{"formula": "single layer of NbOI2-type HfOI2", "case": "relaxed from a polar initial structure", "xc": "DFT (LDA)", "remark": "the same calculation in r2SCAN+rVV10 missed its lab check; it has no polar well", "polar displacement of the metals along the metal-oxygen chain axis [Å]": 0.000}